Relaxed structures from a DFT study of Nb substituting for Al at the Σ5 (310)[001] symmetric tilt grain boundary in CsCl-type RhAl

They can include metastable forms and reference structures, such as a clean host or a free molecule. Learned potentials proposed many of the starting structures, and made any amorphous part.

A periodic cell (Al77NbRh78), relaxed in r2SCAN with the first 24 atoms held:
156
Lattice="8.9356 0 0 0 9.419 0 0 0 25.4271" pbc="T T T"
Rh 0 4.357 0
Rh 2.979 4.357 0
Rh 5.957 4.357 0
Al 1.489 8.92 0
Al 4.468 8.92 0
Al 7.446 8.92 0
Rh 0 1.324 1.293
Rh 2.979 1.324 1.293
Rh 5.957 1.324 1.293
Al 1.489 6.071 1.302
Al 4.468 6.071 1.302
Al 7.446 6.071 1.302
Al 1.489 3.238 1.938
Al 4.468 3.238 1.938
Al 7.446 3.238 1.938
Al 1.489 3.238 23.49
Al 4.468 3.238 23.49
Al 7.446 3.238 23.49
Rh 0 1.324 24.134
Rh 2.979 1.324 24.134
Rh 5.957 1.324 24.134
Al 1.489 6.071 24.125
Al 4.468 6.071 24.125
Al 7.446 6.071 24.125
Rh 0 7.962 2.075
Rh 2.978 7.962 2.075
Rh 5.957 7.962 2.076
Al 1.489 0.446 3.053
Al 4.468 0.446 3.053
Al 7.446 0.446 3.053
Rh 2.978 5.103 3.054
Rh 5.957 5.105 3.055
Rh 8.935 5.104 3.054
Rh 0 2.351 4.017
Rh 2.978 2.35 4.017
Rh 5.957 2.352 4.014
Al 1.489 7.058 3.964
Al 4.468 7.059 3.965
Al 7.446 7.059 3.965
Al 1.489 4.204 4.94
Al 4.466 4.204 4.941
Al 7.447 4.204 4.941
Rh 0 8.934 4.951
Rh 2.978 8.934 4.951
Rh 5.957 8.935 4.95
Al 1.489 1.415 5.867
Al 4.467 1.416 5.864
Al 7.446 1.416 5.864
Rh 0 6.111 5.853
Rh 2.977 6.111 5.853
Rh 5.957 6.111 5.853
Rh 0.001 3.303 6.842
Rh 2.976 3.303 6.842
Rh 5.957 3.302 6.837
Al 1.489 7.995 6.833
Al 4.466 7.994 6.831
Al 7.447 7.994 6.831
Rh 2.98 0.482 7.75
Rh 5.956 0.478 7.745
Rh 8.933 0.482 7.749
Al 1.489 5.21 7.758
Al 4.467 5.207 7.755
Al 7.446 5.208 7.755
Al 1.489 2.358 8.732
Al 4.476 2.361 8.72
Al 7.436 2.361 8.72
Rh 2.981 7.058 8.687
Rh 5.956 7.057 8.684
Rh 8.932 7.058 8.686
Rh 0.001 4.302 9.645
Rh 2.976 4.302 9.644
Rh 5.957 4.301 9.643
Al 1.488 8.964 9.632
Al 4.478 8.969 9.638
Al 7.435 8.969 9.638
Rh 2.982 1.449 10.616
Rh 8.931 1.449 10.615
Rh 5.956 1.455 10.62
Al 4.482 6.15 10.77
Al 7.431 6.149 10.771
Al 1.488 6.167 10.775
Al 4.462 3.342 11.408
Al 7.45 3.341 11.408
Al 1.488 3.351 11.423
Rh 2.988 8.089 11.395
Rh 5.957 8.077 11.404
Rh 8.925 8.09 11.395
Nb 1.49 0.467 12.712
Al 4.498 0.482 12.715
Al 7.417 0.483 12.715
Rh 5.957 5.022 12.717
Rh 2.99 5.087 12.717
Rh 8.926 5.085 12.718
Al 1.491 3.35 14.008
Al 4.465 3.342 14.023
Al 7.453 3.341 14.023
Rh 2.991 8.088 14.032
Rh 5.96 8.076 14.023
Rh 8.928 8.089 14.031
Al 1.491 6.168 14.657
Al 4.484 6.15 14.661
Al 7.434 6.15 14.661
Rh 2.986 1.448 14.813
Rh 8.934 1.448 14.814
Rh 5.96 1.454 14.809
Rh 0.003 4.301 15.785
Rh 2.978 4.301 15.786
Rh 5.959 4.3 15.787
Al 1.491 8.963 15.795
Al 4.481 8.968 15.789
Al 7.438 8.968 15.79
Al 1.491 2.357 16.697
Al 4.478 2.361 16.709
Al 7.439 2.361 16.709
Rh 2.983 7.059 16.742
Rh 5.959 7.058 16.745
Rh 8.935 7.059 16.742
Rh 2.982 0.482 17.679
Rh 5.959 0.478 17.683
Rh 8.934 0.482 17.679
Al 1.49 5.21 17.671
Al 4.469 5.208 17.673
Al 7.448 5.208 17.673
Rh 0.003 3.302 18.587
Rh 2.978 3.302 18.587
Rh 5.958 3.302 18.591
Al 1.49 7.994 18.595
Al 4.468 7.994 18.597
Al 7.449 7.993 18.597
Al 1.49 1.415 19.561
Al 4.469 1.416 19.564
Al 7.447 1.416 19.565
Rh 0.001 6.111 19.576
Rh 2.978 6.11 19.575
Rh 5.957 6.111 19.575
Al 1.49 4.204 20.488
Al 4.468 4.204 20.487
Al 7.448 4.204 20.487
Rh 0.001 8.933 20.477
Rh 2.978 8.933 20.477
Rh 5.958 8.934 20.478
Rh 0 2.35 21.411
Rh 2.978 2.35 21.411
Rh 5.957 2.352 21.414
Al 1.49 7.057 21.463
Al 4.468 7.058 21.462
Al 7.447 7.058 21.462
Al 1.49 0.447 22.374
Al 4.468 0.446 22.374
Al 7.446 0.446 22.374
Rh 0 5.103 22.374
Rh 2.979 5.104 22.374
Rh 5.957 5.105 22.373
Rh 0 7.962 23.353
Rh 2.978 7.962 23.352
Rh 5.957 7.961 23.351

A periodic cell (Al77NbRh78), relaxed in r2SCAN with the first 24 atoms held:
156
Lattice="8.9356 0 0 0 9.419 0 0 0 25.4271" pbc="T T T"
Rh 0 4.357 0
Rh 2.979 4.357 0
Rh 5.957 4.357 0
Al 1.489 8.92 0
Al 4.468 8.92 0
Al 7.446 8.92 0
Rh 0 1.324 1.293
Rh 2.979 1.324 1.293
Rh 5.957 1.324 1.293
Al 1.489 6.071 1.302
Al 4.468 6.071 1.302
Al 7.446 6.071 1.302
Al 1.489 3.238 1.938
Al 4.468 3.238 1.938
Al 7.446 3.238 1.938
Al 1.489 3.238 23.49
Al 4.468 3.238 23.49
Al 7.446 3.238 23.49
Rh 0 1.324 24.134
Rh 2.979 1.324 24.134
Rh 5.957 1.324 24.134
Al 1.489 6.071 24.125
Al 4.468 6.071 24.125
Al 7.446 6.071 24.125
Rh 0 7.962 2.074
Rh 2.978 7.962 2.075
Rh 5.957 7.963 2.071
Al 1.489 0.449 3.051
Al 4.466 0.448 3.051
Al 7.447 0.448 3.051
Rh 0 5.107 3.056
Rh 2.978 5.107 3.055
Rh 5.957 5.107 3.055
Rh 0.001 2.357 4.014
Rh 2.977 2.357 4.014
Rh 5.957 2.358 4.013
Al 1.489 7.061 3.966
Al 4.467 7.062 3.963
Al 7.447 7.062 3.963
Al 1.489 4.21 4.945
Al 4.465 4.209 4.942
Al 7.448 4.209 4.942
Rh 0.001 8.941 4.948
Rh 2.976 8.941 4.948
Rh 5.957 8.941 4.942
Al 1.488 1.426 5.864
Al 4.467 1.427 5.859
Al 7.446 1.427 5.859
Rh 2.979 6.12 5.858
Rh 5.956 6.115 5.852
Rh 8.934 6.12 5.859
Rh 2.979 3.307 6.845
Rh 5.956 3.309 6.843
Rh 8.934 3.307 6.844
Al 1.488 8.004 6.832
Al 4.475 8.009 6.815
Al 7.438 8.009 6.815
Rh 2.98 0.489 7.743
Rh 5.956 0.492 7.74
Rh 8.932 0.49 7.743
Al 1.488 5.219 7.765
Al 4.468 5.214 7.758
Al 7.445 5.214 7.759
Al 1.488 2.369 8.736
Al 4.474 2.36 8.736
Al 7.438 2.359 8.736
Rh 2.991 7.081 8.693
Rh 5.956 7.073 8.677
Rh 8.921 7.081 8.694
Rh 2.987 4.31 9.649
Rh 5.956 4.313 9.65
Rh 8.925 4.308 9.649
Al 1.487 9.01 9.626
Al 4.486 8.992 9.63
Al 7.426 8.992 9.631
Rh 2.983 1.465 10.627
Rh 5.955 1.466 10.64
Rh 8.928 1.464 10.628
Nb 1.489 6.237 10.829
Al 4.496 6.175 10.798
Al 7.416 6.174 10.797
Al 1.487 3.321 11.426
Al 4.469 3.351 11.425
Al 7.442 3.351 11.425
Rh 2.996 8.141 11.419
Rh 5.956 8.113 11.41
Rh 8.916 8.138 11.421
Al 1.489 0.513 12.74
Al 4.491 0.52 12.75
Al 7.424 0.521 12.749
Rh 0.008 5.038 12.779
Rh 2.97 5.037 12.778
Rh 5.957 5.039 12.76
Al 1.491 3.324 14.042
Al 4.48 3.317 14.042
Al 7.438 3.317 14.042
Rh 2.987 8.075 14.007
Rh 5.959 8.072 14.019
Rh 8.931 8.075 14.008
Al 1.49 6.166 14.679
Al 4.471 6.165 14.685
Al 7.446 6.165 14.686
Rh 0.001 1.436 14.814
Rh 2.982 1.436 14.814
Rh 5.96 1.434 14.823
Rh 2.985 4.29 15.797
Rh 5.958 4.296 15.798
Rh 8.932 4.29 15.798
Al 1.491 8.949 15.772
Al 4.469 8.948 15.782
Al 7.449 8.948 15.783
Al 1.491 2.344 16.703
Al 4.467 2.343 16.707
Al 7.45 2.343 16.707
Rh 0.003 7.051 16.747
Rh 2.979 7.051 16.747
Rh 5.959 7.051 16.753
Rh 0.003 0.467 17.68
Rh 2.978 0.466 17.68
Rh 5.958 0.467 17.681
Al 1.49 5.197 17.677
Al 4.468 5.199 17.68
Al 7.449 5.199 17.68
Rh 0.001 3.291 18.589
Rh 2.979 3.291 18.59
Rh 5.958 3.293 18.588
Al 1.49 7.987 18.6
Al 4.468 7.988 18.601
Al 7.449 7.988 18.601
Al 1.49 1.408 19.563
Al 4.468 1.407 19.563
Al 7.447 1.407 19.563
Rh 0.001 6.104 19.578
Rh 2.979 6.104 19.579
Rh 5.957 6.104 19.58
Al 1.49 4.196 20.488
Al 4.468 4.196 20.488
Al 7.447 4.196 20.488
Rh 0.001 8.928 20.48
Rh 2.979 8.928 20.48
Rh 5.957 8.927 20.48
Rh -0.001 2.346 21.412
Rh 2.978 2.346 21.412
Rh 5.957 2.347 21.412
Al 1.489 7.054 21.465
Al 4.468 7.055 21.465
Al 7.447 7.055 21.464
Al 1.489 0.444 22.376
Al 4.468 0.444 22.375
Al 7.447 0.444 22.375
Rh 0 5.101 22.374
Rh 2.978 5.101 22.375
Rh 5.957 5.101 22.375
Rh 2.978 7.96 23.353
Rh 5.956 7.96 23.353
Rh 8.935 7.96 23.353

A periodic cell (Al77NbRh78), relaxed in r2SCAN with the first 24 atoms held:
156
Lattice="8.9356 0 0 0 9.419 0 0 0 25.4271" pbc="T T T"
Rh 0 4.357 0
Rh 2.979 4.357 0
Rh 5.957 4.357 0
Al 1.489 8.92 0
Al 4.468 8.92 0
Al 7.446 8.92 0
Rh 0 1.324 1.293
Rh 2.979 1.324 1.293
Rh 5.957 1.324 1.293
Al 1.489 6.071 1.302
Al 4.468 6.071 1.302
Al 7.446 6.071 1.302
Al 1.489 3.238 1.938
Al 4.468 3.238 1.938
Al 7.446 3.238 1.938
Al 1.489 3.238 23.49
Al 4.468 3.238 23.49
Al 7.446 3.238 23.49
Rh 0 1.324 24.134
Rh 2.979 1.324 24.134
Rh 5.957 1.324 24.134
Al 1.489 6.071 24.125
Al 4.468 6.071 24.125
Al 7.446 6.071 24.125
Rh 0.001 7.96 2.074
Rh 2.978 7.96 2.074
Rh 5.957 7.959 2.075
Al 4.468 0.441 3.05
Al 7.446 0.441 3.049
Al 1.489 0.441 3.051
Rh 0 5.1 3.056
Rh 2.978 5.1 3.056
Rh 5.957 5.101 3.054
Rh 0.002 2.347 4.016
Rh 2.976 2.346 4.016
Rh 5.957 2.347 4.009
Al 1.489 7.052 3.965
Al 4.466 7.053 3.963
Al 7.448 7.053 3.963
Al 1.489 4.199 4.944
Al 4.468 4.197 4.939
Al 7.446 4.197 4.939
Rh 2.979 8.928 4.95
Rh 5.957 8.927 4.949
Rh 8.935 8.929 4.95
Rh 5.957 6.104 5.849
Al 1.489 1.407 5.866
Al 4.472 1.411 5.853
Al 7.441 1.412 5.853
Rh 2.98 6.104 5.861
Rh 8.934 6.104 5.86
Rh 0 3.289 6.843
Rh 2.978 3.288 6.843
Rh 5.957 3.283 6.837
Al 1.489 7.987 6.83
Al 4.468 7.988 6.828
Al 7.445 7.988 6.829
Rh 2.991 0.48 7.75
Rh 5.957 0.472 7.746
Al 4.476 5.18 7.742
Al 7.437 5.18 7.742
Rh 8.922 0.48 7.75
Al 1.489 5.193 7.759
Al 4.471 2.348 8.743
Al 7.443 2.348 8.743
Al 1.489 2.362 8.746
Rh 2.993 7.039 8.699
Rh 5.956 7.042 8.676
Rh 8.92 7.038 8.7
Rh 2.984 4.298 9.65
Rh 5.957 4.293 9.632
Al 4.498 8.968 9.65
Al 7.415 8.967 9.649
Rh 8.93 4.297 9.65
Nb 1.489 8.935 9.762
Rh 5.956 1.461 10.646
Rh 2.997 1.468 10.678
Rh 8.915 1.466 10.678
Al 1.489 6.129 10.806
Al 4.497 6.136 10.761
Al 7.416 6.136 10.761
Al 1.488 3.358 11.428
Al 4.49 3.373 11.432
Al 7.423 3.373 11.433
Rh 5.956 8.076 11.415
Rh 3.045 8.035 11.469
Rh 8.868 8.036 11.47
Rh -0.001 5.064 12.735
Rh 2.98 5.062 12.736
Rh 5.957 5.079 12.741
Al 1.49 0.517 12.764
Al 4.486 0.518 12.752
Al 7.43 0.518 12.752
Al 1.492 3.363 14.038
Al 4.473 3.358 14.036
Al 7.447 3.358 14.036
Rh 0.017 8.113 14.036
Rh 2.967 8.113 14.035
Rh 5.96 8.105 14.016
Al 1.491 6.185 14.676
Al 4.467 6.193 14.665
Al 7.451 6.193 14.665
Rh 0.004 1.474 14.816
Rh 2.981 1.473 14.816
Rh 5.96 1.469 14.816
Rh 0.001 4.324 15.793
Rh 2.982 4.324 15.793
Rh 5.959 4.326 15.791
Al 1.492 8.99 15.808
Al 4.473 8.979 15.785
Al 7.447 8.979 15.786
Al 1.491 2.372 16.704
Al 4.47 2.371 16.703
Al 7.448 2.371 16.703
Rh 5.959 7.075 16.747
Rh 0.003 7.075 16.753
Rh 2.98 7.075 16.752
Rh -0.001 0.492 17.686
Rh 2.983 0.492 17.686
Rh 5.959 0.49 17.683
Al 1.491 5.222 17.679
Al 4.469 5.222 17.678
Al 7.448 5.223 17.678
Rh 0.002 3.312 18.588
Rh 2.981 3.312 18.588
Rh 5.959 3.313 18.587
Al 1.491 8.006 18.603
Al 4.47 8.006 18.6
Al 7.447 8.006 18.6
Al 1.49 1.425 19.564
Al 4.47 1.425 19.565
Al 7.446 1.426 19.565
Rh 0 6.12 19.581
Rh 2.98 6.12 19.581
Rh 5.958 6.12 19.579
Al 1.49 4.21 20.488
Al 4.469 4.21 20.487
Al 7.447 4.21 20.487
Rh 0 8.941 20.482
Rh 2.979 8.941 20.482
Rh 5.958 8.941 20.48
Rh 0 2.357 21.413
Rh 2.978 2.357 21.413
Rh 5.957 2.357 21.413
Al 1.49 7.064 21.466
Al 4.468 7.064 21.465
Al 7.447 7.064 21.465
Al 1.49 0.45 22.375
Al 4.469 0.45 22.375
Al 7.446 0.45 22.375
Rh 0 5.107 22.375
Rh 2.979 5.107 22.375
Rh 5.957 5.108 22.374
Rh 2.978 7.963 23.355
Rh 5.957 7.963 23.353
Rh 8.935 7.964 23.355

A periodic cell (Al77NbRh78), relaxed in r2SCAN with the first 24 atoms held:
156
Lattice="8.9356 0 0 0 9.419 0 0 0 25.4271" pbc="T T T"
Rh 0 4.357 0
Rh 2.979 4.357 0
Rh 5.957 4.357 0
Al 1.489 8.92 0
Al 4.468 8.92 0
Al 7.446 8.92 0
Rh 0 1.324 1.293
Rh 2.979 1.324 1.293
Rh 5.957 1.324 1.293
Al 1.489 6.071 1.302
Al 4.468 6.071 1.302
Al 7.446 6.071 1.302
Al 1.489 3.238 1.938
Al 4.468 3.238 1.938
Al 7.446 3.238 1.938
Al 1.489 3.238 23.49
Al 4.468 3.238 23.49
Al 7.446 3.238 23.49
Rh 0 1.324 24.134
Rh 2.979 1.324 24.134
Rh 5.957 1.324 24.134
Al 1.489 6.071 24.125
Al 4.468 6.071 24.125
Al 7.446 6.071 24.125
Rh 0 7.958 2.076
Rh 2.978 7.958 2.075
Rh 5.957 7.958 2.074
Al 1.489 0.439 3.051
Al 4.467 0.439 3.051
Al 7.446 0.439 3.051
Rh 0 5.096 3.053
Rh 2.978 5.096 3.053
Rh 5.957 5.096 3.052
Rh 0 2.339 4.015
Rh 2.978 2.339 4.015
Rh 5.957 2.34 4.016
Al 1.489 7.048 3.962
Al 4.468 7.048 3.963
Al 7.445 7.048 3.963
Al 1.489 4.186 4.939
Al 4.467 4.187 4.938
Al 7.446 4.187 4.939
Rh 2.978 8.92 4.95
Rh 5.957 8.921 4.948
Rh 0 8.92 4.95
Rh 0 6.094 5.849
Rh 2.977 6.094 5.849
Rh 5.957 6.092 5.847
Al 1.489 1.396 5.868
Al 4.465 1.397 5.865
Al 7.447 1.398 5.865
Rh 2.98 3.278 6.838
Rh 5.956 3.279 6.84
Rh 8.933 3.278 6.838
Al 1.489 7.976 6.829
Al 4.468 7.975 6.825
Al 7.444 7.974 6.825
Rh 5.956 0.456 7.747
Al 1.488 5.182 7.747
Al 4.467 5.184 7.745
Al 7.446 5.184 7.745
Rh 2.982 0.45 7.757
Rh 8.93 0.45 7.757
Al 1.488 2.323 8.718
Al 4.471 2.335 8.73
Al 7.442 2.335 8.73
Rh 2.978 7.03 8.679
Rh 5.956 7.03 8.677
Rh 8.934 7.031 8.679
Rh 0.019 4.273 9.642
Rh 2.958 4.273 9.642
Rh 5.956 4.286 9.639
Al 1.488 8.922 9.644
Al 4.485 8.919 9.637
Al 7.427 8.919 9.637
Rh 2.997 1.403 10.623
Rh 5.955 1.433 10.621
Rh 8.915 1.402 10.625
Al 1.488 6.158 10.757
Al 4.466 6.15 10.757
Al 7.447 6.15 10.756
Al 4.484 3.348 11.414
Al 7.427 3.347 11.414
Rh 2.987 8.063 11.411
Rh 5.956 8.067 11.418
Rh 8.925 8.062 11.411
Nb 1.488 3.218 11.602
Al 1.49 0.418 12.726
Al 4.473 0.489 12.711
Al 7.442 0.489 12.712
Rh 2.988 5.133 12.745
Rh 5.958 5.091 12.72
Rh 8.927 5.133 12.746
Al 4.461 3.397 14.025
Al 7.458 3.397 14.025
Rh 2.992 8.107 14.014
Rh 5.96 8.109 14.009
Rh 8.928 8.106 14.014
Al 1.492 3.437 14.164
Al 1.491 6.216 14.684
Al 4.482 6.204 14.691
Al 7.437 6.204 14.692
Rh 0.01 1.493 14.777
Rh 2.975 1.493 14.778
Rh 5.96 1.49 14.77
Rh 5.959 4.332 15.794
Rh 8.919 4.35 15.832
Rh 2.999 4.35 15.832
Al 1.492 8.993 15.767
Al 4.473 9.007 15.769
Al 7.447 9.007 15.769
Al 1.491 2.381 16.71
Al 4.473 2.375 16.685
Al 7.446 2.375 16.685
Rh 5.959 7.095 16.748
Rh 0.001 7.096 16.752
Rh 2.983 7.096 16.752
Rh 0.003 0.507 17.666
Rh 2.979 0.507 17.666
Rh 5.959 0.506 17.673
Al 1.491 5.242 17.694
Al 4.48 5.241 17.693
Al 7.438 5.241 17.693
Rh 2.983 3.321 18.593
Rh 5.959 3.321 18.586
Rh 8.935 3.321 18.593
Al 1.491 8.022 18.598
Al 4.469 8.023 18.598
Al 7.448 8.023 18.598
Al 1.49 1.436 19.56
Al 4.468 1.435 19.558
Al 7.448 1.435 19.558
Rh 0 6.133 19.584
Rh 2.98 6.133 19.584
Rh 5.958 6.134 19.584
Al 1.49 4.216 20.488
Al 4.47 4.217 20.489
Al 7.446 4.217 20.489
Rh 0.001 8.952 20.476
Rh 2.979 8.952 20.475
Rh 5.958 8.95 20.479
Rh -0.001 2.362 21.414
Rh 2.979 2.362 21.414
Rh 5.957 2.361 21.412
Al 1.49 7.072 21.466
Al 4.467 7.073 21.468
Al 7.448 7.072 21.468
Al 1.49 0.456 22.372
Al 4.467 0.455 22.372
Al 7.447 0.455 22.373
Rh 0 5.112 22.375
Rh 2.979 5.112 22.375
Rh 5.957 5.111 22.374
Rh 0 7.967 23.355
Rh 2.978 7.967 23.355
Rh 5.957 7.967 23.355

A slab (Al77NbRh78), relaxed in r2SCAN with the first 24 atoms held:
156
Lattice="8.9356 0 0 0 9.419 0 0 0 38.47" pbc="T T F"
Al 1.491 3.22 15.878
Al 4.47 3.22 15.878
Al 7.448 3.22 15.878
Rh 0.002 1.298 16.538
Rh 2.98 1.298 16.538
Rh 5.959 1.298 16.538
Al 1.491 6.065 16.52
Al 4.47 6.065 16.52
Al 7.448 6.065 16.52
Rh 0.002 4.334 17.822
Rh 2.98 4.334 17.822
Rh 5.959 4.334 17.822
Al 1.491 8.882 17.813
Al 4.47 8.882 17.813
Al 7.448 8.882 17.813
Rh 0.002 1.294 19.109
Rh 2.98 1.294 19.109
Rh 5.959 1.294 19.109
Al 1.491 6.041 19.126
Al 4.47 6.041 19.126
Al 7.448 6.041 19.126
Al 1.491 3.213 19.758
Al 4.47 3.213 19.758
Al 7.448 3.213 19.758
Al 1.492 3.244 6.338
Al 4.53 3.199 6.453
Al 7.388 3.198 6.453
Rh 2.999 1.382 7.243
Rh 8.919 1.382 7.243
Rh 5.959 1.366 7.323
Rh 2.998 4.292 8.115
Rh 8.922 4.291 8.114
Al 1.492 8.876 8.058
Al 4.479 8.87 8.076
Al 7.438 8.87 8.076
Rh 5.96 4.244 8.188
Nb 1.492 2.405 9
Al 4.493 2.38 9.101
Al 7.425 2.379 9.1
Rh 0.002 7.12 9.127
Rh 2.98 7.119 9.128
Rh 5.958 7.103 9.115
Al 1.491 5.25 9.975
Al 4.471 5.234 9.979
Al 7.448 5.234 9.978
Rh 2.994 0.476 10.063
Rh 5.959 0.478 10.075
Rh 8.924 0.476 10.063
Al 1.491 7.982 10.943
Al 4.485 7.966 10.941
Al 7.433 7.967 10.941
Rh 2.991 3.326 11.009
Rh 5.959 3.316 11.005
Rh 8.927 3.326 11.009
Al 1.491 1.411 11.931
Al 4.474 1.413 11.933
Al 7.443 1.412 11.932
Rh 0.001 6.094 11.975
Rh 2.982 6.094 11.976
Rh 5.959 6.093 11.978
Rh -0.001 8.923 12.849
Rh 2.982 8.923 12.849
Al 1.491 4.205 12.879
Al 4.479 4.208 12.887
Al 7.439 4.208 12.888
Rh 5.959 8.924 12.857
Rh 0 2.341 13.813
Rh 2.981 2.342 13.814
Rh 5.959 2.339 13.817
Al 4.471 7.049 13.834
Al 7.447 7.049 13.834
Al 1.491 7.05 13.832
Al 1.491 0.436 14.748
Al 4.469 0.435 14.751
Al 7.449 0.435 14.751
Rh 0.002 5.091 14.782
Rh 2.98 5.091 14.783
Rh 5.959 5.09 14.789
Rh 0.003 7.951 15.733
Rh 2.98 7.951 15.733
Rh 5.959 7.952 15.734
Rh 0.001 7.935 19.903
Rh 2.979 7.935 19.903
Rh 5.958 7.934 19.904
Al 1.491 0.422 20.874
Al 4.469 0.422 20.874
Al 7.448 0.422 20.874
Rh 0.001 5.08 20.887
Rh 2.98 5.08 20.886
Rh 5.958 5.079 20.887
Rh 0.001 2.324 21.838
Rh 2.98 2.324 21.838
Rh 5.958 2.323 21.838
Al 1.491 7.029 21.795
Al 4.469 7.029 21.795
Al 7.448 7.029 21.795
Al 1.491 4.176 22.772
Al 4.47 4.176 22.772
Al 7.448 4.176 22.772
Rh 0.002 8.91 22.781
Rh 2.98 8.91 22.781
Rh 5.959 8.91 22.781
Al 1.491 1.392 23.69
Al 4.469 1.391 23.691
Al 7.448 1.391 23.691
Rh 0.002 6.086 23.698
Rh 2.98 6.086 23.698
Rh 5.959 6.086 23.698
Al 1.491 7.978 24.649
Al 4.47 7.978 24.649
Al 7.448 7.978 24.649
Rh 0.002 3.263 24.662
Rh 2.981 3.263 24.662
Rh 5.959 3.263 24.662
Rh 0.002 0.461 25.596
Rh 2.98 0.461 25.596
Rh 5.959 0.461 25.596
Al 1.491 5.154 25.598
Al 4.469 5.154 25.598
Al 7.448 5.154 25.598
Rh 0.002 7.051 26.519
Rh 2.98 7.051 26.519
Rh 5.958 7.051 26.519
Al 1.491 2.332 26.576
Al 4.47 2.332 26.576
Al 7.448 2.332 26.576
Rh 0.002 4.206 27.451
Rh 2.98 4.206 27.451
Rh 5.959 4.206 27.451
Al 1.491 8.971 27.481
Al 4.469 8.971 27.481
Al 7.448 8.971 27.481
Al 1.491 6.106 28.411
Al 4.469 6.106 28.411
Al 7.448 6.106 28.411
Rh 0.002 1.45 28.513
Rh 2.981 1.45 28.512
Rh 5.959 1.45 28.512
Rh 0.002 8.02 29.275
Rh 2.98 8.02 29.275
Rh 5.959 8.02 29.274
Al 1.491 3.33 29.483
Al 4.469 3.33 29.483
Al 7.448 3.33 29.483
Rh 0.001 5.224 30.193
Rh 2.98 5.224 30.193
Rh 5.958 5.224 30.193
Al 1.491 0.414 30.344
Al 4.47 0.414 30.344
Al 7.448 0.414 30.344
Al 1.491 6.963 31.217
Al 4.469 6.963 31.217
Al 7.448 6.963 31.217
Rh 0.002 8.768 31.982
Rh 2.98 8.768 31.982
Rh 5.959 8.768 31.982
